Computed values

With PET-OMAD-S (machine-learned potential), we obtain for AsGa3P2 in P3m1, No. 156 a cell volume per atom of 21 A^3/atom.
Calculations on ScAlN2 in Pmc21 (+0.75% uniaxial strain along [010]) with PET-MAD-S 1.6 (machine-learned potential) (remark: doubtful: it relaxed to a cell whose proportions differ from the given one's by over 8%) yield a cell volume per atom of 12 A^3/atom.
With LDA, we obtain for CdPb2SSe2 in P-3m1, No. 164 a cell volume per atom of 24 A^3/atom.
Calculations on Ca4SSe4Sr2Te in C2, No. 5 with r2SCAN yield a cell volume per atom of 28 A^3/atom.
Calculations on Ba4Zn intermetallic in I4/m, No. 87 with vdW-DF3-opt1 yield a cell volume per atom of 46 A^3/atom.
With HSE06, we obtain for Nb4Co intermetallic in I4/m, No. 87 a cell volume per atom of 16 A^3/atom.
Calculations on YCo2SiSb in I4mm with HISS (remark: doubtful) yield a cell volume per atom of 18 A^3/atom.
With r2SCAN, we obtain for the palladium nickel boride PdNiB2 in Pmn2_1, No. 31 a cell volume per atom of 9 A^3/atom.